First-principles data

CaAgCuSi2 (F222) | PET-OMAD-S (machine-learned potential) | atomic volume: 17.2 Å³ per atom
triclinic W2Y2S9 (P-1) | r2SCAN meta-GGA | calculated energy gap: 0.68 eV
rhombohedral ordered AlAs0.4P0.6 (R3m), (0001) biaxial strain, ε∥ = +1.5%, ε⊥ = 0 | r2SCAN meta-GGA (remark: without LO-TO splitting) | highest Γ-point phonon frequency: 453 1/cm
CaGa2SiP2N2 (Fmm2) | OFR2 | atomic volume: 15.9 Å³ per atom
trigonal ZnRbNaS2 (P3m1) | r2SCAN meta-GGA | atomic volume: 26.2 Å³ per atom
monoclinic VNbMg4As6 (Cm) | r2SCAN meta-GGA | minimum optical phonon frequency ω_min at the Γ point (imaginary modes negative): 49.60 1/cm
ZrC (P6/mmm) | DFT-LDA | average DOS within approximately ±0.2 eV of the Fermi level: 0.489 states/eV per atom
cubic MgCuRhSc (F-43m) | HSE06 hybrid DFT | calculated energy gap: 0.00 eV
Ni2PtAg3Bi6 (R-3), -0.5% biaxial strain in the (0001) plane | r2SCAN meta-GGA | atomic volume: 23.2 Å³ per atom
Zn2OS (Pmmn) | mBEEF | electron band mass: 0.20 m0
Sr2Zn3Al (P-6m2) | MACE-MPA-0 (machine-learned potential) | formation energy per atom: -0.23 eV per atom
SrZn2GaSi (I4mm) | PET-OMat-S (machine-learned potential) | minimum optical phonon frequency ω_min at the Γ point (imaginary modes negative): 72.27 1/cm